Calculated properties

DFT (PBEsol) run on orthorhombic zinc zirconate in Pnma, no. 62 finished: volumetric mass density = 5.990 g/cm^3, average nearest-neighbor distance ⟨d_NN⟩ = 2.018 angstrom, cell length a = 5.387 angstrom, lattice parameter b = 7.904 angstrom, cell length c = 5.328 angstrom, Zn-site bond length averaged over the 8 nearest neighbours = 2.426 angstrom
DFT (PBEsol) run on TaSnSi4CGe5 in R3 finished: volumetric mass density = 5.719 g/cm^3, average nearest-neighbor distance ⟨d_NN⟩ = 2.228 angstrom, cell length a = 5.857 angstrom, cell length c = 23.08 angstrom, Ta-site bond length averaged over the 4 nearest neighbours = 2.568 angstrom